DFT results

Q: What does HISS give for a single oxygen vacancy with an added NH unit near the amorphous SiO₂/amorphous InGaZnO₄ heterointerface (z = 2.2 Å into amorphous InGaZnO₄, with z = 0 at interface 1) (remark: one site in one model; a metastable level in HSE06; the glass itself may hold the carrier; includes a wider rearrangement of the stack; the same calculation in HSE06 missed its lab check)?
A: The transition level above valence band of amorphous InGaZnO4 (+2/+1) is 2.62 eV.

Q: What does HSE06 give for Al_Ga near the a-Al₂O₃/a-InGaZnO₄ interface (z = 2.2 Å into a-InGaZnO₄ (z = 0 at interface 1), bonding neighbors: 5 O) (remark: one site in one model; a metastable level; includes a wider rearrangement of the stack; this method missed its lab check)?
A: The transition level above valence band of amorphous InGaZnO4 (+1/0) is 0.89 eV, the transition level below conduction band of amorphous InGaZnO4 (+1/0) is 1.73 eV, the transition level above valence band of amorphous Al2O3 (+1/0) is 0.48 eV and the transition level below conduction band of amorphous Al2O3 (+1/0) is 4.96 eV.